Simulation summary

Task: estimate the optB88-vdW//rev-vdW-DF2 result for the dissociation of adsorbed CH$_{3}$OH into adsorbed CH$_{2}$OH and H on Cl-precovered Mo(110) (5.3 Cl atoms per nm²) (surface cell area 1.12 nm²) (remark: not checked against measurements; the layer rearranges into a higher form than its reference, and a lower one may exist).
Answer: Δ$_{r}$E for separately adsorbed species 0.12 eV

Q: What does HISS give for defect complex of an oxygen vacancy and an added hydrogen atom near the a-Al$_{2}$O$_{3}$/a-InGaZnO$_{4}$ heterointerface (6.6 angstroms inside the InGaZnO$_{4}$ (amorphous) from interface 2) (remark: one site in one model; a lower structure may be missing; the passivant doesn't stay bonded at the defect; includes a wider rearrangement of the stack; its depth differs with its charge; not checked against measurements)?
A: The binding energy of H relative to a free H atom (positive if bound), charge state +2 before and after binding is 2.07 eV.

Task: estimate the DLPNO-CCSD(T)/CBS//B3LYP-D4 plus ωB97M-V/SMD solvation result for the aqueous cleavage of the Si-N bond of SiF3-NHBH2 (a cluster model of SiBN) by HF (3 further explicit waters, etchant at 1 mol/L, associative path) (remark: this method missed its lab check; in ωB97M-V/SMD it lies below a neighboring minimum, so is no barrier from that side).
Answer: Gibbs free energy of TS3 (Si-N bond cleavage) relative to the separated reactants at 25 °C 16.9 kJ mol⁻¹

Task: estimate the rev-vdW-DF2 result for the band of the Mo-Cl stretch of Cl bonded to Mo (one mode per cell) at the reacting site after the step O-MoCl4* + AlMe3 → O-MoMeCl3* + AlMe2Cl (earlier: MoCl5 binds at O-H and loses Cl as HCl) on (101)-oriented alpha-cristobalite SiO$_{2}$ with 4.9 Q3 Si-OH surface sites per nm² (cell area 1.6 nm²) (remark: such values missed their lab check in r2SCAN+rVV10; the product may have lower forms; less sure, as it couples to atoms that were held).
Answer: band position (harmonic approximation) 391 cm^-1

Q: What does HSE06 at r²SCAN's lattice give for an In monovacancy paired with Si on the In site (VIn–SiIn) in CuAu-type GaInAs$_{2}$ (mostly random alloy modeled as a (001) monolayer superlattice of In and Ga, -2 charge state, Cs point symmetry)?
A: The Si–As separation averaged over 4 neighbours of the defect's silicon atom (64-site supercell, single-k-point sampling) is 2.423 Å.

Task: estimate the DFT (r2SCAN) result for an O atom (bonded to 2 Ga and 1 Zn; 3.29 Å from the defect) at interstitial H (charge -1; as H on metal; nearest metals Zn at 1.6 Å, Zn at 2.0 Å, Zn at 2.7 Å, Zn at 2.9 Å and Zn at 3.0 Å) in amorphous Ga-Zn-O with Ga:Zn = 1:2 (remark: not checked against measurements; a learned potential made the glass; usually not the lowest form at this charge; includes a lasting rearrangement of the glass; without the cell's charged background, about 0.2 eV higher per unit of positive charge; with the core hole its sign may differ).
Answer: initial-state O 1s core-level shift (CLS) from the mean O binding energy in the defect-free film 0.47 eV and O 1s binding energy shift in the initial-state approximation, relative to the same atom without the defect 0.49 eV

Q: What does DFT (r2SCAN) give for N on O's site next to interstitial H in rhombohedral LaAlO3 in R-3c (charge 0, C1 symmetry, local vibrational mode: the 2nd highest of 2, a bend or wag of H across its bond to N)?
A: The harmonic wavenumber ν̃ is 1022 cm^-1.

Q: What does r²SCAN on r²SCAN+rVV10 geometries give for a surface Al atom (bonded to 3 N, and to O of the adsorbate; level with the adsorbate-free surface's top heavy atom) beside intact adsorbed N2O on bare AlN(10-10) (coverage 1.08 per nm²)?
A: The net Bader charge of the aluminum atom in the ground state is 2.42 e and the Bader charge of Al with the core hole (hole charge included) is 2.72 e.

Task: estimate the HSE06//r²SCAN+rVV10 result for the reaction H(surface) + HF(g) → F(surface) + H2(g) on diamond(100)-(2×1), with one H on each dimer atom, after replacing 4.0 H per nm² by F (1.01 nm² surface cell) (remark: r2SCAN+rVV10 missed its lab check on metals).
Answer: integral reaction energy at this coverage, averaged from zero coverage 0.86 eV and average reaction energy from 1.0 per nm² to this coverage 0.86 eV

Q: What does ωB97X-D3(BJ) give for the reactant complex of the gas-phase protolysis Pt(MeCp)(CH3)F2 + HF → Pt(MeCp)F3 + CH4 (total electron spin 0)?
A: The entropy relative to the separated reactants at 298 K and 1 bar is -132.4 J/(mol K), the F–H bond length (additional bond between the reactants) is 1.47 Å, the F-H Mayer bond order (extra bond between the reactants) is 0.17 and the sum of Hirshfeld charges on the atoms of the first reactant is 0.16 e.

Q: What does DFT (r2SCAN) give for Ta on the vanadium site ($\mathrm{Ta_{V}}$) in trigonal vanadium nitride V$_{2}$N in P$\bar{3}$1m, no. 162 (remark: not checked against measurements)?
A: The heat of solution of tantalum (references: bulk Ta and bulk V) is 0.48 eV.

Q: What does transition-state theory on r²SCAN+rVV10 give for the reaction N-Si(SiCl3)Cl2* + N2H4 → N-Si(SiCl3)Cl(NHNH2)* + HCl (co-reactant's ligand exchange; following N-H* + Si2Cl6 → N-Si(SiCl3)Cl2* + HCl; the grafted Si is bonded to one NH of the surface; SiCl3 = trichlorosilyl) on β-Si3N4(0001) with 6.0 NH2 and 6.0 NH per nm² (1.50 nm² cell) (remark: this method missed its lab check on barriers; a higher saddle may lie on the way; the products lie above the transition state)?
A: The log10 of the gas-surface reaction rate in s⁻¹ per free site at a reactant gas pressure of 1 Torr and 100 °C is -0.7, the log10 of the gas-surface reaction rate in s⁻¹ per free site at a reactant gas pressure of 1 Torr and 200 °C is -0.2, the log10 of the gas-surface reaction rate in s⁻¹ per free site at a reactant gas pressure of 1 Torr and 300 °C is 0.2, the log10 of the gas-surface reaction rate in s⁻¹ per free site at a reactant gas pressure of 1 Torr and 400 °C is 0.5, the log10 of the rate constant in s⁻¹ from the adsorbed state at 100 °C is 2.0 and the log10 of the rate constant in s⁻¹ from the adsorbed state at 200 °C is 4.6.

Task: estimate the r²SCAN+rVV10 with HSE06 band edges result for interstitial As ($\mathrm{As_{i}}$) in α-Bi$_{2}$Te$_{3}$ (optimal growth conditions for doping, As at 0 eV on a chemical-potential scale where the pure element is 0) (remark: a lower state may be missing; the defect may not keep this charge in a larger cell; not checked against measurements).
Answer: ΔE$_{f}$(q = -3) with the Fermi energy at the VBM 4.98 eV

Q: What does rev-vdW-DF2 with HSE06 band edges give for As on the O site (AsO) in rhombohedral lead zirconium titanium oxide Pb$_{2}$ZrTiO$_{6}$ in R3m, no. 160 (at the 9b position surrounded by 1 Zr, 1 Ti and 1 Pb atoms at 2.19 Å on average, taking μ from the elemental phases) (remark: not checked against measurements)?
A: The formation energy ΔE$_{f}$ with the Fermi level at the center of the bandgap is 5.97 eV and the most stable charge state with the Fermi level at midgap is 5 e.

Task: estimate the r²SCAN+rVV10 result for B2H6 adsorbed on bare Al(111) (coverage 0.91 per nm², intact).
Answer: work function change upon adsorption -0.04 eV

Task: estimate the LAK on r²SCAN+rVV10 geometries result for 2H-stacked MoSe$_{2}$ (P63/mmc) in which germanium substitutes for 2.08% of the selenium atoms (impurity density 6.7×10²⁰ cm⁻³) (bulk layered structure, periodically repeated neutral impurities, r2SCAN+rVV10 lattice of the pure host, spin-orbit coupling not included) (remark: not checked against measurements).
Answer: ratio of doped to undoped valence-band velocity, folding-corrected, at the level for one hole per dopant 0.78, Bloch spectral weight retained by the unfolded valence band at the level corresponding to one hole per dopant 69 %, Ge share of the valence band at the Fermi level for one hole per dopant 2.2 % and share of the band on the replaced atom before doping, valence band, at the level that one hole per dopant would reach 0.5 %

Task: estimate the r²SCAN on HSE06 geometries result for Pb on the Zr site (PbZr) in monoclinic ZrO$_{2}$ (charge +1, spin 1/2, about C1 symmetry, nucleus: O with 1 Pb at 2.09 Å and 2 Zr at 2.09 to 2.14 Å, 2.73 Å from the atom with the most spin) (remark: in a test radical the isotropic part was over 25% off the all-electron value).
Answer: isotropic ¹⁷O hyperfine constant A$_{iso}$ -3.81 MHz and ¹⁷O anisotropic hfi parameter (A∥ − a)/2 -4.94 MHz

Task: estimate the DFT-PBEsol result for wurtzite AlN with Mg on 25% of the cation sites and Zr on 25% of the cation sites, with the dopants confined to every second basal plane (stress-free, Al24Mg12Zr12N48 cell, lowest unconstrained path found for polarization reversal in 48 formula units) (remark: not checked against measurements).
Answer: activation barrier for ferroelectric switching 27.8 meV per formula unit

Task: estimate the DFT (r2SCAN) result for Si on the Hf site paired with Mg on the Hf site (SiHf–MgHf) in orthorhombic hafnium oxide HfO$_{2}$ in Pca2$_{1}$, no. 29 (charge state -2, C1 symmetry) (remark: the structure may be metastable in r2SCAN).
Answer: mean separation of the defect's silicon atom from 2 neighbouring oxygen atoms 1.684 Å and total magnetic moment (spin contribution) 0 Bohr magnetons

Q: What does rev-vdW-DF2 give for the band of the bend of OH bonded to Si (one mode per cell) at the reacting site after the step O-SiH3* + H2O → O-SiH2(OH)* + H2 (earlier: SiH3(NiPr2) binds at O-H and loses NiPr2 as HNiPr2) on a-InGaZnO$_{4}$ (6.9 OH/nm²) (cell area 1.2 nm²) (remark: not checked against measurements; one small patch, and a learned potential made the glass; the product may have lower forms)?
A: The surface-normal component of the infrared intensity per cell is 3.5 km/mol.

Task: estimate the LAK ΔSCF on r²SCAN geometries result for a Ga atom (with a share of the trapped electrons; neighbours O at 1.88, 1.91 and 1.98 Å; nearest metal In at 2.63 Å; 1.59 Å from the defect) at an O vacancy holding one H (charge -1; as H on metal; the missing O was bonded to 2 In, 1 Ga and 1 Zn; nearest metals Ga at 1.6 Å, In at 2.1 Å, In at 2.2 Å, Zn at 2.9 Å and Zn at 3.0 Å) in a-InGaZnO (In:Ga:Zn = 3:2:1) (remark: not checked against measurements; a learned potential made the glass; it may ionize in a larger cell; metals trap two of the electrons, and in HSE06 such forms are almost never as stable as charge +1; without the cell's charged background, about 0.2 eV higher per unit of positive charge).
Answer: Ga 2p core-level binding energy shift relative to the Ga average in the defect-free film -0.78 eV

Task: estimate the DFT-PBEsol result for Pca2₁ ZrO$_{2}$ with 18.8% Ho on cation sites, compensated by vacancies on 4.69% of O sites (σ = 0, Zr$_{26}$Ho$_{6}$O$_{61}$ SQS (one configuration), monodomain, direction 1 = longest axis, direction 3 = +P defined from the fluorite structure) (remark: not checked against measurements; the polar phase is strongly distorted; a more distorted form of the stress-free polar phase is lower).
Answer: elastic constant C$_{44}$ 60 GPa, elastic constant C$_{55}$ 53 GPa and elastic constant C$_{66}$ 71 GPa

Task: estimate the G0W0@ωB97X-D3(BJ)//ωB97X-D3(BJ) result for gaseous As(OH)(OiPr)2 (name: hydroxydiisopropoxyarsine).
Answer: electron binding energy of occupied level 7, numbered downward from the highest with degenerate levels taken together 12.8 eV, electron binding energy of occupied level 8, numbered downward from the highest with degenerate levels taken together 13.0 eV, electron binding energy of occupied level 9, numbered downward from the highest with degenerate levels taken together 13.5 eV, electron binding energy of occupied level 10, numbered downward from the highest with degenerate levels taken together 13.9 eV, electron binding energy of occupied level 11, numbered downward from the highest with degenerate levels taken together 13.9 eV and electron binding energy of occupied level 12, numbered downward from the highest with degenerate levels taken together 14.6 eV

Q: What does ωB97M-V/SMD//B3LYP-D4 give for HF-induced splitting of SiF$_{3}$-OSi(OH)$_{3}$ (SiO$_{2}$ model cluster) at its Si–O bond under aqueous conditions (etchant 1 mol dm⁻³, 1 additional explicit solvent water, associative mechanism) (remark: this method missed its lab check; no saddle was found, so a constrained structure stands in for it)?
A: The Gibbs free energy of TS3 (Si-O bond cleavage) relative to the separated reactants at 25 °C is 36.9 kJ mol⁻¹.